formula & symmetry & method & remark & mean electron mass [m_e] \\
\hline
trigonal ScAuS$_2$ & P3m1, no. 156 & vdW-DF3-opt1 & doubtful & 0.28 \\
trigonal BaPtSO$_6$ & P312, no. 149 & GGA-PBEsol & - & 1.99 \\
orthorhombic NaLi$_2$Zr$_3$Rh$_3$Sn$_3$ & Imm2, no. 44 & r²SCAN & doubtful & 2.27 \\
orthorhombic GeSn$_2$SiO$_8$ & Cmm2, no. 35 & DFT-LDA & - & 0.24 \\
SnGeTi2O6 & Pm, No. 6 & HLE17 & doubtful & 2.52 \\
orthorhombic RbNa$_2$AgS$_2$ & Pnnm, no. 58 & GGA-PBEsol & - & 0.49 \\
triclinic CaMnBr$_5$Cl & P1, no. 1 & r²SCAN+rVV10 & - & 0.99 \\
monoclinic Na$_5$InO$_4$ & P2/m, no. 10 & DFT-LDA & - & 0.26 \\
cubic BaCaAuSb & F$\bar{4}$3m, no. 216 & WC & - & 0.13 \\
tetragonal Al$_4$NPAs$_2$ & P$\bar{4}$m2, no. 115 & r²SCAN & doubtful & 0.22 \\
trigonal BeZn$_5$S$_4$Te$_2$ & P3m1, no. 156 & GGA-PBEsol & - & 0.16 \\
monoclinic Fr$_2$CuAgS$_3$O & Cm, no. 8 & r²SCAN & - & 0.62 \\